DFT results

Within r²SCAN, Y2Cu3Al [Cm, no. 8] is found to have an average distance from the Al site to its 4 nearest neighbors of 2.546 Å.
Al5P2As3 [C2, no. 5] was studied in r²SCAN, where its average distance from the Al site to its 4 nearest neighbors equals 2.424 Å.
Within r²SCAN, Cu2ZnAl2Se5 [Cm, no. 8] is found to have an average distance from the Al site to its 4 nearest neighbors of 2.413 Å.
Within r²SCAN, Al2PSb [Cm, no. 8] is found to have an average distance from the Al site to its 4 nearest neighbors of 2.525 Å.
Within r²SCAN, Ag2Al2TeS3 [C2] is found to have an average distance from the Al site to its 4 nearest neighbors of 2.350 Å.
AgHg2AlSe2S2 [Cm, no. 8] was studied in r²SCAN, where its average distance from the Al site to its 4 nearest neighbors equals 2.355 Å.
Within r²SCAN, Al2S2Se [Cc] (on the lattice of Ga2S2Se) is found to have an average distance from the Al site to its 4 nearest neighbors of 2.319 Å.
Al2PAs [P21/m, no. 11] was studied in r²SCAN, where its average distance from the Al site to its 4 nearest neighbors equals 2.474 Å.